formula  space group  functional  E_form [eV/atom]
BaLaLuTiO6  Pc  r2SCAN  -3.58
orthorhombic LuLiF4  Pbcn, orthorhombic  r2SCAN  -3.87
orthorhombic InAsS3  Pnma, orthorhombic  r2SCAN+rVV10  -0.43
stalderite (Zn2CuTlAs2S6)  -  r2SCAN  -0.50
orthorhombic MgCuCsTe3  Cmcm, orthorhombic  optB86b-vdW  -0.55
hexagonal InBiO2  P63/mmc, hexagonal  r2SCAN+rVV10  -1.42
tetragonal In2Ti3Ca  P4/mmm, tetragonal  r2SCAN  -0.26
rhombohedral MgTeO3  R-3, rhombohedral  HSE06+D3  -1.80
triclinic Ga2ZnCuBa8N8  P-1, triclinic  optB86b-vdW  -0.61
Ti2Ta2O9  Cmcm  r2SCAN  -3.16
hexagonal AgYO2  P63/mmc, hexagonal  r2SCAN  -2.48
hexagonal Ga3O6B  P63/m, hexagonal  r2SCAN  -2.16